DFT results

We ran DFT (PBEsol) on Pb2LaPO6 (Fm-3m) and found that its formation energy is -2.05 eV per atom.